- Cs2SnBrCl2I3 (space group Cm): LDA mean electron effective mass 0.35 electron masses
- Y3NbO7 (space group Cmcm): PBE (remark: doubtful) mean electron effective mass 1.05 electron masses
- HfZrTiNi3Sn3 (space group Cm): PBE (remark: doubtful) mean electron effective mass 0.61 electron masses
- ordered Ga0.5Al0.5BN2 (space group Cm): PBE+D3(BJ) mean electron effective mass 0.73 electron masses
- ScAlO3 (space group C2/m): PBE (remark: doubtful) mean electron effective mass 1.45 electron masses
- SnZnSe2 (space group R3m), sheet, 1 layer: PBE+D3 mean electron effective mass 0.44 electron masses
- HfPtS4 (space group P2/m): PBE+D3(BJ) mean electron effective mass 0.45 electron masses
- LuTaO4 (space group C2/m): r²SCAN mean electron effective mass 1.06 electron masses
- CaMg2S3O12 (space group P63/m): LAK mean electron effective mass 0.66 electron masses
- BiSbSe2Te (space group R3m), atomically thin sheet, 1 layer: r2SCAN+D3(BJ) mean electron effective mass 0.12 electron masses
- PtS2 (space group P-3m1), sheet, 4 layers: PBE+D3(BJ) mean electron effective mass 0.36 electron masses
- YInGaAlN4 (space group Cm): PBE+SOC mean electron effective mass 0.19 electron masses
- PbBr2 (space group P63mc), atomically thin sheet, 2 layers: r2SCAN+rVV10 mean electron effective mass 0.33 electron masses
- β-V2O5 (space group P21/m), sheet, 1 layer: PBE+D3(BJ) mean electron effective mass 0.71 electron masses
- CoNiTi2O6 (space group R3): r²SCAN (remark: not the ground state) mean electron effective mass 3.04 electron masses
- Ga4Sc3AlP8 (space group Fmm2): SCAN mean electron effective mass 0.67 electron masses